| crystal | case | functional | C-H separation at the saddle point for the dissociating bond [angstrom] | imaginary frequency of the transition state (magnitude, rigid slab) [cm^-1] | net QTAIM charge on the adsorbate in the transition state [e] | ZPVE correction to the forward barrier height [eV] |
|---|---|---|---|---|---|---|
| reaction Ru(C6H6)(chd)* → Ru(cyclo[CCHCHCHCHCH])(chd)* + H* on Ru(10-11) | chd: 1,3-cyclohexadiene | rev-vdW-DF2 | 1.58 | 914 | -0.43 | -0.23 |
| the reaction Cu(dmap)2* → Cu(CH3N(CH3)CH2C(CH3)O)(dmap)* + H* on Cu(111) | dmap: 1-dimethylamino-2-propoxide | rev-vdW-DF2 | 1.72 | 614 | -0.35 | -0.19 |